First-principles data

* K2CaYbBi2 [P-4m2]: r2SCAN+rVV10 average Bader volume per K atom 27.1 Å^3, average Bader volume per Ca atom 16.9 Å^3, average Bader volume per Yb atom 22.8 Å^3, average Bader volume per Bi atom 71.9 Å^3
* U3Co4Ge7 [I4/mmm]: DFT (r2SCAN) 4s-projected electron count per Ge site in the occupied bands 1.3, occupied Ge 4s band centre relative to EF -8.75 eV, 4p-projected electron count per Ge site in the occupied bands 2.6, occupied Ge 4p band centre relative to EF -3.26 eV